First-principles data

crystal	space group	case	theory	remark	result
monoclinic gallia	-	oxygen–oxygen complex ($\mathrm{O_{i}}$–$\mathrm{O_{i}}$)	PBE0	-	(2+/0) charge transition level above the VBM 1.72 eV; (0/2-) charge transition level above the VBM 3.28 eV
alumotantite (aluminium tantalate)	-	native oxygen interstitial ($\mathrm{O_{i}}$), under the most favorable growth conditions for the defect	r²SCAN with HSE06 band edges	-	formation energy (E$_F$ = E$_g$/2) 3.83 eV
aluminium nitride (AlN)	-	hydrogen–hydrogen complex ($\mathrm{H_{i}}$–$\mathrm{H_{i}}$)	HSE06 hybrid DFT	shallow levels aren't counted	most positive stable net charge 2 e; lowest stable charge state -2 e
χ-WCo$_3$	-	dilute Si solute	r2SCAN meta-GGA	it replaces Co	enthalpy of dissolution per solute atom at saturation 0.44 eV; misfit volume ΔV 0.5 Å³ per solute atom
(110)-oriented CsGaTe$_2$ surface	#15	GaTe$_2$-terminated, with CsTe beneath, from the bulk band edges	HSE06 hybrid DFT	-	electron affinity (EA) 2.67 eV
NaBaPdH3	P63/mmc	(10-10) surface, ending in half a plane of Na over 2 H	r2SCAN meta-GGA	-	vertical relaxation of surface sodium (negative towards the centre of the slab) -0.24 Å
cubic yttrium(III) oxide	-	nitrogen–silicon complex (NO–SiY)	r2SCAN meta-GGA	-	(4+/3+) charge transition level above the VBM 0.68 eV; (3+/2+) charge transition level above the VBM 1.13 eV; (2+/+) charge transition level above the VBM 1.07 eV; (+/0) charge transition level above the VBM 1.61 eV; (0/2-) charge transition level above the VBM 4.15 eV
Ag2In2Se3S	C2	Ag vacancy	DD-RSH-CAM	-	(0/-) charge transition level above the VBM 0.04 eV; (0/-) charge transition level below the CBM 1.50 eV
RbKS	#62	barium at the rubidium position (BaRb)	HSE06 hybrid DFT	-	(+/0) charge transition level above the VBM 3.33 eV; (+/0) charge transition level below the CBM 0.07 eV
lithium orthoantimonate (Li$_3$SbO$_4$)	#13	chlorine at the oxygen position (ClO), Wyckoff position 4g (0.26, 0.14, 0.02)	r²SCAN with HSE06 band edges	-	unpaired electron number in the q = +1 state 0.00; unpaired electron number in the q = 0 state 1; unpaired electron number in the q = -1 state 0.00
(011)-oriented TiFe$_6$Al$_6$ surface	#71	terminated by a half-occupied layer of Fe, with 2 Al beneath	r2SCAN meta-GGA	-	vertical relaxation of surface iron (negative towards the centre of the slab) -0.15 Å
UNi$_2$B$_2$C	#139	-	r2SCAN meta-GGA	-	net magnetic moment μ 0.00 μB/atom
2H-MoSe2	P63/mmc	F on Se's site	DD-RSH-CAM	-	ZPL of the conduction-band-to-defect transition (initial charge state +1) 0.86 eV; relaxation energy for electron capture in charge state +1 0.33 eV; mean phonon energy E$_{ph}$ for capture of an electron by the +1 charge state 14 meV; lower bound on the Huang–Rhys factor S for electron capture in charge state +1 23.2; classical barrier height E$_b$ for radiationless electron capture at defect charge +1 0.21 eV; luminescence band maximum for radiative capture of an electron by the defect with charge +1 0.53 eV
zinc-blende ZnS	-	titanium diffusing interstitially, singly positive, unpaired electrons: 3	r2SCAN meta-GGA	If the spin changes on the way, to 1 unpaired electrons, the barrier in r2SCAN could be as low as 1.22 eV; If the spin changes on the way, to 1 unpaired electrons, the barrier in HSE06 could be as low as 1.34 eV; this method missed its lab check	E$_{mig}$ for diffusion in three dimensions 1.48 eV
monoclinic HfO2	P21/c	In on Hf's site	PBE0	the host may rearrange around In_Hf(+1)	(+/0) charge transition level above the VBM 0.73 eV
monopotassium phosphate (KH$_2$PO$_4$)	#43	neutral vacant oxygen site (VO), 16b site (0.03, 0.39, 0.12), under O-rich conditions	r2SCAN meta-GGA	-	defect formation enthalpy ΔH$_f$ 3.76 eV
chalcopyrite AgGaSe2	I-42d	Ag vacancy, in the growth that favours it most	r²SCAN+rVV10 with HSE06 band edges	-	E$_{form}$ at the VBM (q = 0) 0.64 eV; E$_{form}$ at the VBM (q = -1) 0.69 eV
(H3O)Al(H5O2)F5·2H2O	Pc	(010) surface, ending in AlF4 over 6 H	r²SCAN+rVV10	-	surface formation energy 0.41 J m-2
PbC2O4·2H2O	Pnma	(100) surface, ending in 2 O over 2 H	r²SCAN+rVV10	-	vertical relaxation of surface oxygen (negative towards the centre of the slab) -0.40 Å
Ca2Ag3Au	Cm	(010) surface, ending in Ca2Ag3Au over Ca2Ag3Au	r2SCAN meta-GGA	-	vertical relaxation of surface calcium (negative towards the centre of the slab) -0.25 Å; vertical relaxation of surface silver (negative towards the centre of the slab) 0.06 Å; vertical relaxation of surface gold (negative towards the centre of the slab) -0.11 Å
ScPu$_2$Cl$_6$	#12	-	r²SCAN+rVV10	-	energy of exfoliation 12.2 meV/Å²; E$_{exf}$ per atom 50 meV/atom; interlayer binding energy for an energetically more favourable stacking 13.5 meV/Å²; monolayer DOS at E$_F$ 0.53 per eV per atom
CsY(SeO$_4$)$_2$	#164	vacant oxygen site (VO), 2d (1/3, 2/3, z) with z = 0.09	r²SCAN with HSE06 band edges	further charges may be stable; The perfect crystal gains by a distortion that a defect or a carrier set off in another calculation, so it is probably unstable at 0 K, and these numbers are for the undistorted form	unpaired electron number in the q = +2 state 0.00; unpaired electron number in the q = +1 state 1; unpaired electron number in the q = 0 state 0.00
(103)-oriented ThCr2Si2-type SrCo$_2$Si$_2$ surface	-	Co-terminated, with Si beneath	r2SCAN meta-GGA	-	surface formation energy 1.36 J m-2
(021)-oriented ScRhGa$_2$ surface	#63	Sc-terminated, with Ga beneath	r2SCAN meta-GGA	-	mean tensile surface stress (τ$_{11}$ + τ$_{22}$)/2 0.7 N/m
yttrium sesquitelluride (Y$_2$Te$_3$)	#166	vacant tellurium site (VTe), 6c position, (x, y, z) = (0, 0, 0.22), growth chemical potentials minimizing the defect's E$_{form}$	r²SCAN+rVV10 with HSE06 band edges	further charges may be stable	formation energy (E$_F$ = E$_g$/2) 2.61 eV
Sc$_2$GeTe	#194	neutral vacant tellurium site (VTe), under tellurium-rich conditions	r2SCAN meta-GGA	-	defect formation enthalpy ΔH$_f$ 3.80 eV
YCoGe	Pnma	(100) surface, ending in Ge over Co	r2SCAN meta-GGA	-	surface formation energy 1.66 J m-2
Pa$_3$Rh$_3$Sb$_4$	#220	vacant rhodium site (VRh)	r²SCAN with HSE06 band edges	further charges may be stable	(+/0) charge transition level above the VBM 0.56 eV; (+/0) charge transition level below the CBM 0.35 eV; (0/-) charge transition level above the VBM 0.62 eV; (0/-) charge transition level below the CBM 0.29 eV
T-YTaO4	I41/a	interstitial Ta	r²SCAN with HSE06 band edges	further charges may be stable	(5+/4+) charge transition level above the VBM 2.78 eV; (5+/4+) charge transition level below the CBM 3.27 eV; (4+/3+) charge transition level above the VBM 3.07 eV; (4+/3+) charge transition level below the CBM 2.99 eV; (3+/+) charge transition level above the VBM 3.81 eV; (3+/+) charge transition level below the CBM 2.24 eV
(010)-oriented Y$_4$CS$_2$ surface	#65	Y$_2$C-terminated, with Y beneath	r2SCAN meta-GGA	-	WF 2.62 eV
elemental silicon (Si)	-	carbon–tellurium complex (CSi–TeSi)	r2SCAN meta-GGA	-	(+/0) charge transition level above the VBM 0.28 eV
C$_{19}$H$_{20}$O	#36	-	r²SCAN+rVV10	-	nearest-neighbour C–H distance 1.08 Å; nearest-neighbour C–O distance 1.22 Å; shortest C–C bond length 1.39 Å